DFT results

r2SCAN with HSE06 band edges gives the NiGa/InAs(100) interface (remark: this method failed a lab check: a barrier's change between two contacts on one III–V crystal; this method failed a lab check: a barrier's change between two nitrides or other such compounds on Si or Ge) a barrier height ΦBn of -0.122 eV and a barrier height ΦBp of 0.372 eV.